Simulation summary

According to r2SCAN meta-GGA, rhombohedral MgPb5Se6 [R32, #155] has a ΔE_f of -0.67 eV/atom.
According to TASK, hexagonal NiCoPd3Al [P-6m2, #187] has a net spin moment of 0.49 μB/atom.
According to DFT (PBEsol), tetragonal Lu5FeAg4 [P4/mmm, #123] (lattice fixed to that of Sc5FeAg4) has a mean distance to the closest neighbouring atom of 2.859 Å and a d_avg (Lu site to first-shell neighbours) of 3.052 Å.
According to rev-vdW-DF2, hexagonal Te2Se [P6_3mc, #186] (remark: doubtful: the gap is so narrow that the bands may be inverted) has an electron band mass of 0.08 m₀.
According to rev-vdW-DF2, ZnCdSbN3 [Cm] (remark: doubtful: it includes the strain energy of another functional's geometry) has a ΔE_f of 0.26 eV/atom.
At the HSE06+D3(BJ) level, triclinic C9H5N [P-1, #2] (external pressure of 0.5 GPa) (remark: doubtful: the cell isn't fully relaxed) shows an electron band mass of 1.90 m₀.
According to MACE-MPA-0 (machine-learned potential), monoclinic Pb6Se5 [C2/m, #12] (remark: without LO-TO splitting) has a highest optical phonon frequency at Γ of 134 1/cm.
At the r2SCAN meta-GGA level, BaCaMnCoO5 [I4/mmm] (+1% uniaxial strain along [001]) shows a volume of 12.4 Å3/atom.